Simulation summary

At the r2SCAN level, TiSr3GeO7 in I4mm shows a calculated band gap of 2.29 eV.